* hexagonal Ti5AlSn3 (space group P63/mcm, No. 193): DFT-r2SCAN volume 18.2 Å³ per atom
* triclinic Li2Er2Cr4O15 (space group P1, No. 1): r2SCAN+U volume 14.6 Å³ per atom